Calculated properties

Task: estimate the r²SCAN+rVV10 result for PdGa (100) on YCu5 (10-10).
Answer: work of separation 2.77 J m⁻², shortest film–substrate distance 2.31 Å and contact potential difference V_CPD 1.29 eV

Task: estimate the r²SCAN+rVV10 result for Bi2SiO5 (110) on Si (100), lattice match 3.
Answer: work of separation 1.52 J m⁻², shortest film–substrate distance 1.66 Å and dipole potential step across the interface -1.62 eV

Task: estimate the r²SCAN+rVV10 with HSE06 band edges result for I41/amd ZrSiO4(110) on Fddd Ag2SO4(111).
Answer: barrier height for holes going from ZrSiO4 to Ag2SO4 -1.04 eV and barrier height for electrons going from Ag2SO4 to ZrSiO4 2.29 eV

Task: estimate the r²SCAN+rVV10 result for CaHCl (001) on Cu2ZnGeSe4 (001).
Answer: work of separation 0.418 J m⁻², shortest film–substrate distance 2.66 Å and dipole potential step across the interface -0.175 eV

Task: estimate the r²SCAN+rVV10 with HSE06 band edges result for the GaSb (100)/ZrS2 (0001) heterojunction.
Answer: barrier height for holes going from GaSb to ZrS2 1.60 eV and barrier height for electrons going from ZrS2 to GaSb 0.540 eV

Q: What does r²SCAN+rVV10 give for TiSi2 (001) [Cmcm] on BeO (10-10)?
A: The shortest film–substrate distance is 1.96 Å and the dipole potential step across the interface is 0.596 eV.

Q: What does r²SCAN+rVV10 give for TaSi2 (10-11) on Cu (100)?
A: The work of separation is 3.22 J m⁻², the shortest film–substrate distance is 2.26 Å and the contact potential difference V_CPD is -0.00707 eV.

Task: estimate the r²SCAN+rVV10 result for Fm-3m Na2Te(111) on P63/mmc MoSe2(0001).
Answer: work of separation 0.281 J m⁻², shortest film–substrate distance 2.96 Å and dipole potential step across the interface -0.495 eV

Task: estimate the r²SCAN result for Co8Fe in I4/mmm, #139.
Answer: ΔE_f -0.01 eV/atom

Task: estimate the r²SCAN result for TiHf2N3 in I4/mmm, #139.
Answer: mean atomic volume 11.0 A^3/atom

Task: estimate the r²SCAN+rVV10 result for Fm-3m Cu(100) on I4/mmm Ba2ZrS4(001).
Answer: shortest film–substrate distance 2.46 Å and dipole potential step across the interface 1.92 eV

Task: estimate the r²SCAN+rVV10 result for Ba3As2O8 (01-12) on AgCuS (110), lattice match 2.
Answer: work of separation 0.757 J m⁻², shortest film–substrate distance 1.93 Å and dipole potential step across the interface -1.26 eV

Task: estimate the r²SCAN+rVV10 result for LaPb3 (100) on MgAg (100).
Answer: work of separation 1.69 J m⁻², shortest film–substrate distance 2.78 Å and contact potential difference V_CPD -0.878 eV

Task: estimate the r²SCAN+rVV10 with HSE06 band edges result for the AgBr (100)/BaZrO3 (100) heterojunction, lattice match 3.
Answer: barrier height for holes going from AgBr to BaZrO3 0.880 eV and barrier height for electrons going from BaZrO3 to AgBr -1.86 eV

Task: estimate the r²SCAN+rVV10 result for tetragonal MoO2 (100) on LaS (100).
Answer: work of separation 1.92 J m⁻², shortest film–substrate distance 2.17 Å and contact potential difference V_CPD 4.24 eV

Task: estimate the r²SCAN+rVV10 with HSE06 band edges result for the PbI2 (0001) [4H polytype]/Ba3P4 (010) heterojunction.
Answer: barrier height for holes going from PbI2 to Ba3P4 -1.76 eV and barrier height for electrons going from Ba3P4 to PbI2 -0.635 eV